With rev-vdW-DF2//r²SCAN+rVV10, we obtain for the reaction O-AlMeCl* + H2O → O-AlCl(OH)* + CH4 (co-reactant's ligand exchange; following O-H* + AlMe2Cl → O-AlMeCl* + CH4; the grafted Al is bonded to two O and one OH of the surface) on hydroxylated ZrO2(001) of the monoclinic phase, with 7.5 bridging OH groups per nm² (1.07 nm² cell) (remark: r2SCAN+rVV10 missed its lab check on barriers; a higher saddle may lie on the way; the barrier may be largely the molecule's release from another site) an activation barrier (from the adsorbed state) of 1.05 eV, a transition-state energy (relative to the separated reactants) of 0.13 eV and a reverse barrier (from the adsorbed products) of 1.86 eV.
With HSE06 on r²SCAN geometries, we obtain for a Ga atom (bonded to 4 O; 3.80 Å from the defect) at an O vacancy (charge +2; the missing O was bonded to 1 Ga and 2 Zn; nearest metals Zn at 1.8 Å, Ga at 2.4 Å, Zn at 2.5 Å, Zn at 2.7 Å and Ga at 2.8 Å) in amorphous multicomponent oxide with In, Ga and Zn cations in a mole ratio of 1:3:6 (remark: such values missed their lab check; a learned potential made the glass; includes a lasting rearrangement of the glass) a quadrupole coupling C_Q of ⁷¹Ga of 16.5 MHz.
Calculations on gaseous AlH2(OtBu) (name: (tert-butoxo)dihydridoaluminium) with G0W0@ωB97X-D3(BJ)//ωB97X-D3(BJ) (remark: not checked against measurements) yield a binding energy of occupied level 14 (counted from the highest, with levels of like energy grouped) of 30.3 eV.
With HISS, we obtain for a regular Hf–O bond near the a-HfO2/a-SiO2 interface (model 2) (0.9 Å into the amorphous HfO2 from interface 1, total charge 0, reaction: among the atoms of Hf-O + H2, a step that breaks Hf-O and H-H and forms Hf-O, Hf-H, Hf-O and O-H) (remark: one path at one site in one model; a more direct path may be much lower; may include a change elsewhere in the stack; not checked against measurements) a forward barrier of 0.56 eV.